Calculated properties

According to PBEsol, CaPd2Al2 in P4/nmm has a density of 5.49 g/cm³ and a states at Fermi level of 0.54 per eV per atom.